PBE+D3(BJ) run on elpasolite K2NaAlF6, +2% biaxial (111) strain at constant perpendicular cell length (remark: doubtful) finished: hole conductivity effective mass (directional harmonic mean) = 3.966 m_e
PBEsol run on SrSi2 (P-3m1, No. 164) (remark: doubtful) finished: average vF = 6.230 10⁵ m/s
PET-MAD-S 1.6 (machine-learned potential) run on ordered Hf0.25Zr0.75O2 (Pmm2, No. 25), -1% uniaxial strain parallel to [010] finished: energy difference ΔE with respect to the unstrained lattice = 0.994 meV/atom, stress along the uniaxial loading direction (positive for tension) = -2.731 GPa
PBE run on Zr3Si5C8 (P3m1, No. 156) finished: wavenumber of the lowest-lying optical phonon at the Brillouin zone centre (negative if imaginary) = -26.81 cm⁻¹
PBE run on AlB2-type ZrB2 finished: lattice parameter a = 3.171 Å, lattice constant c = 3.545 Å, ρ = 6.071 g/cm³, mean nearest-neighbour (NN) spacing = 2.070 Å; vs observed: a = 3.169, c = 3.53 Å (hexagonal), density = 6.1 g/cm³ (hexagonal, hP3)
MACE-MPA-0+D3(BJ) (machine-learned potential) run on SnCO4 (I-4, No. 82) finished: E_f = -1.39 eV atom⁻¹
revPBE+D3(BJ) run on orthorhombic SrSnO3 (Pnma, No. 62), +2% uniaxial strain parallel to [010] finished: electron band mass = 0.40 m_e
PBEsol run on Ag2PbP2O7 (P-1) finished: theoretical lowest direct bandgap = 2.111 eV
PBE run on Li2HgGeO4 (C222_1, No. 20), +3% uniaxial strain parallel to [010] finished: energy difference ΔE with respect to the unstrained lattice = 2.921 meV/atom, stress along the uniaxial loading direction (positive for tension) = 2.404 GPa
PBE+D3(BJ) run on ordered Hf0.5Zr0.5S2 (C2/m, No. 12), under biaxial strain of -0.5% in the (100) plane finished: cell volume per atom = 21.5 A^3/atom
revTPSS run on CsMnI3 (P6_3/mmc, No. 194) finished: net magnetization = 0.00 μB/atom
PBEsol run on yavapaiite-type BaMoP2O8, +1.6% biaxial (001) strain at constant perpendicular cell length finished: energy difference ΔE with respect to the unstrained lattice = 3.399 meV/atom, average in-plane normal stress (+ tensile, − compressive) = 2.828 GPa